Within rev-vdW-DF2, solid Sn(C6H11S)4 (C6H11S has SMILES [S-]C1CCCCC1) (2 formula units per primitive cell of the P42/n molecular crystal) is found to have a Sn-S bond length (avg.) of 2.422 Å, an intermolecular d_min(H···H) of 2.10 Å, a minimum intermolecular S–H distance of 2.91 Å and a minimum intermolecular C–H distance of 3.01 Å.